Calculated properties

Crystal & Symmetry & Case & Functional & Surface energy of the lowest termination of the easiest face at the C-rich limit [J/m²] & Work function of the lowest termination of the easiest face at the C-rich limit [eV] \\
\hline
Ta$_{3}$B$_{2}$C$_{2}$ & #194 & rich: C & DFT (r2SCAN) & 2.14 & 3.94 \\
Ta$_{2}$HfB$_{2}$C$_{2}$ & #194 & - & DFT (r2SCAN) & 2.58 & 3.83 \\
PtTa$_{4}$C$_{3}$ & #194 & rich: C & DFT (r2SCAN) & 2.08 & 3.94 \\
Ti3NbC4 & Cmmm & - & DFT (r2SCAN) & 1.53 & 3.84 \\
Hf2Ta2C3As & P63/mmc & rich: C & DFT (PBEsol) & 0.80 & 5.21 \\
Nb$_{2}$Ti$_{2}$HfC$_{4}$As & #194 & rich: C & DFT (r2SCAN) & 1.19 & 5.53 \\
Ti$_{2}$Zr$_{2}$C$_{3}$As & #194 & rich: C & DFT (r2SCAN) & 1.92 & 4.13 \\
Mo$_{2}$Zr$_{2}$C$_{3}$As & #194 & rich: C & DFT (PBEsol) & 0.96 & 5.28 \\
Nb$_{2}$Zr$_{2}$C$_{3}$As & #194 & rich: C & DFT (PBEsol) & 1.27 & 5.41 \\
PtMo$_{2}$W$_{6}$Ta$_{8}$C$_{8}$N$_{7}$ & #187 & rich: C & DFT (PBEsol) & 2.25 & 4.98 \\
Hf$_{12}$C$_{8}$As$_{3}$ & #193 & rich: C & DFT (r2SCAN) & 1.80 & 5.21 \\